First-principles data

| crystal | symmetry | functional | formation energy [eV per atom] |
|---|---|---|---|
| Ho4PtGa12 | Im-3m | DFT-r2SCAN | -0.67 |